Calculated properties

formula, space group, system, theory, remark, formation energy [eV per atom], observed
orthorhombic InN2Sc, "Pmmn, No. 59", -, PW91, doubtful: it includes the strain energy of another functional's geometry, -1.0, -
cubic BaHf2O6Sr, "Fm-3m, No. 225", -, DFT (LDA), doubtful: it includes the strain energy of another functional's geometry, -3.7, -
trigonal S3TeZr2, "P3m1, No. 156", -, r²SCAN+rVV10, -, -1.5, -
Te4WZr, -, atomically thin sheet, DFT-r2SCAN, doubtful: it includes the strain energy of another functional's geometry, -0.4, -
GeSb2S2Te2, Cm, -, PET-OMat-S (machine-learned potential), -, -0.1, -
monoclinic CdHfO3, "C2/m, No. 12", -, SevenNet-l3i5 (machine-learned potential), -, -2.5, -
hexagonal CSi, "P63mc, No. 186", -, DFT-PBEsol, -, -0.3, "CSi (phase not stated): formation enthalpy = -65.3 kJ/mol, or -0.338 eV/atom (298 K, marked uncertain)"
trigonal AsGa2N, "P3m1, No. 156", -, WC, doubtful: it includes the strain energy of another functional's geometry, -0.1, -